| Crystal | Symmetry | Theory | Remark | Result |
|---|---|---|---|---|
| ZrRhAuZn | I-4m2 | MACE-MPA-0 (machine-learned potential) | - | polycrystalline shear modulus in the Voigt-Reuss-Hill approximation 44.27 GPa; aggregate Young's modulus Y (VRH) 121.6 GPa; elastic stiffness constant C11 182.6 GPa; elastic stiffness constant C12 147.1 GPa; elastic stiffness constant C13 141.6 GPa; elastic stiffness constant C33 215.2 GPa |
| In₂Ga₅Sb₇ | I4̄m2 | DFT (PBEsol) | - | polycrystalline shear modulus in the Voigt-Reuss-Hill approximation 26.22 GPa; aggregate Young's modulus Y (VRH) 66.58 GPa; elastic stiffness constant C11 86.77 GPa; elastic stiffness constant C12 21.74 GPa; elastic stiffness constant C13 36.07 GPa; elastic stiffness constant C33 72.59 GPa |
| CsNa₂TaS₄ | I4̄2m | DFT (PBEsol) | - | polycrystalline shear modulus in the Voigt-Reuss-Hill approximation 8.33 GPa; aggregate Young's modulus Y (VRH) 22.21 GPa; elastic stiffness constant C11 45.10 GPa; elastic stiffness constant C12 18.85 GPa; elastic stiffness constant C13 12.67 GPa; elastic stiffness constant C33 28.25 GPa |
| ZrCoNiZn | F4̄3m | PET-OMat-S (machine-learned potential) | - | polycrystalline shear modulus in the Voigt-Reuss-Hill approximation 36.83 GPa; aggregate Young's modulus Y (VRH) 101.7 GPa; elastic stiffness constant C11 160.8 GPa; elastic stiffness constant C12 132.2 GPa; elastic stiffness constant C44 67.99 GPa; Voigt-Reuss-Hill Poisson ratio ν_VRH 0.380 |
| HfMoC | Fmmm | PET-OMat-S (machine-learned potential) | - | polycrystalline shear modulus in the Voigt-Reuss-Hill approximation 94.59 GPa; aggregate Young's modulus Y (VRH) 249.3 GPa; Voigt-Reuss-Hill Poisson ratio ν_VRH 0.318; longitudinal wave velocity of the polycrystalline aggregate 5.405 km s⁻¹; aggregate shear-wave velocity V_S 2.794 km s⁻¹; elastic Debye temperature θ_D 395.2 K |
| MgIn2Se4 | P-42m | DFT (PBEsol) | - | polycrystalline shear modulus in the Voigt-Reuss-Hill approximation 16.19 GPa; aggregate Young's modulus Y (VRH) 41.68 GPa; elastic stiffness constant C11 48.57 GPa; elastic stiffness constant C12 32.40 GPa; elastic stiffness constant C13 24.29 GPa |
| InGa₃PBi₃ | Pmm2 | PET-OMat-S (machine-learned potential) | - | polycrystalline shear modulus in the Voigt-Reuss-Hill approximation 17.61 GPa; aggregate Young's modulus Y (VRH) 45.71 GPa; Voigt-Reuss-Hill Poisson ratio ν_VRH 0.298; longitudinal wave velocity of the polycrystalline aggregate 3.083 km s⁻¹; aggregate shear-wave velocity V_S 1.653 km s⁻¹; elastic Debye temperature θ_D 173.8 K |
| ZrWS₄ | Cm | GFN1-xTB (tight binding) | doubtful: it relaxed to a cell whose proportions differ from the given one's by over 8% | polycrystalline shear modulus in the Voigt-Reuss-Hill approximation 22.20 GPa; aggregate Young's modulus Y (VRH) 58.52 GPa; Voigt-Reuss-Hill Poisson ratio ν_VRH 0.318 |